Calculated properties

PET-OMat-S (machine-learned potential) gives Ca3Na3P2Sb (P-62m, #189) a ΔH_f of -0.75 eV per atom.